PBEsol, for the best-conducting or the mean polarisation run on praseodymium zinc germanide (Pr2ZnGe4) [Pnma, No. 62], wavelength: 633, thickness: 10 finished: energy of the lowest plasmon for the best-conducting or the mean polarisation = 14.68 eV
r2SCAN, for the best-conducting or the mean polarisation run on Ti-W-Re compound TiWRe2 [Fm-3m, No. 225] (remark: above a zero of ε1 at 0.65 eV that is too damped to count) finished: energy of the lowest plasmon for the best-conducting or the mean polarisation = 16.11 eV
r2SCAN, for the best-conducting or the mean polarisation run on Cu21OTe16 [P1] (remark: above a zero of ε1 at 1.95 eV that is too damped to count) finished: energy of the lowest plasmon for the best-conducting or the mean polarisation = 15.74 eV
r2SCAN, for the best-conducting or the mean polarisation run on Tl2HgInO4 [P4/mmm] finished: energy of the lowest plasmon for the best-conducting or the mean polarisation = 2.05 eV
r2SCAN, for the best-conducting or the mean polarisation run on Be12GeB6 [P1, No. 1] finished: energy of the lowest plasmon for the best-conducting or the mean polarisation = 2.20 eV
r2SCAN, for the best-conducting or the mean polarisation run on platinum telluride (PtTe) [R-3m, No. 166] (remark: above a zero of ε1 at 4.81 eV that is too damped to count) finished: energy of the lowest plasmon for the best-conducting or the mean polarisation = 15.11 eV
r2SCAN+rVV10, for the best-conducting or the mean polarisation run on NbO2 [Pbcn] (remark: above a zero of ε1 at 0.84 eV that is too damped to count) finished: energy of the lowest plasmon for the best-conducting or the mean polarisation = 2.64 eV
r2SCAN, for the best-conducting or the mean polarisation run on Ag-In-Sn compound Ag5In12Sn [I422, No. 97] finished: energy of the lowest plasmon for the best-conducting or the mean polarisation = 10.75 eV
r2SCAN+rVV10, for the best-conducting or the mean polarisation run on K3C4S [P3m1, No. 156] finished: energy of the lowest plasmon for the best-conducting or the mean polarisation = 1.70 eV
r2SCAN+rVV10, for the best-conducting or the mean polarisation run on bismuth telluride (Bi17Te2) [R-3m, No. 166] (remark: above a zero of ε1 at 0.52 eV that is too damped to count) finished: energy of the lowest plasmon for the best-conducting or the mean polarisation = 13.83 eV
r2SCAN, for the best-conducting or the mean polarisation run on vanadium rhodium nitride (V3RhN) [Pm-3m, No. 221] (remark: above a zero of ε1 at 0.88 eV that is too damped to count) finished: energy of the lowest plasmon for the best-conducting or the mean polarisation = 13.11 eV
r2SCAN, for the best-conducting or the mean polarisation run on gold diantimonide [Pa-3, No. 205], wavelength: 633, thickness: 10 (remark: above a zero of ε1 at 1.00 eV that is too damped to count) finished: energy of the lowest plasmon for the best-conducting or the mean polarisation = 15.09 eV
r2SCAN, for the best-conducting or the mean polarisation run on barium titanium nitride (BaTi5N6) [P4/nmm, No. 129] (remark: above a zero of ε1 at 2.09 eV that is too damped to count) finished: energy of the lowest plasmon for the best-conducting or the mean polarisation = 12.47 eV
r2SCAN, for the best-conducting or the mean polarisation run on Na3PtIn [P-6m2] finished: energy of the lowest plasmon for the best-conducting or the mean polarisation = 6.71 eV
r2SCAN, for the best-conducting or the mean polarisation run on strontium neodymium oxide (Sr12Nd4O15) [Im-3m, No. 229] (remark: above a zero of ε1 at 1.83 eV that is too damped to count) finished: energy of the lowest plasmon for the best-conducting or the mean polarisation = 2.49 eV
r2SCAN+rVV10, for the best-conducting or the mean polarisation run on Li-La-Sn-Bi compound LiLaSnBi [P4/nmm, No. 129] (remark: above a zero of ε1 at 1.72 eV that is too damped to count) finished: energy of the lowest plasmon for the best-conducting or the mean polarisation = 12.93 eV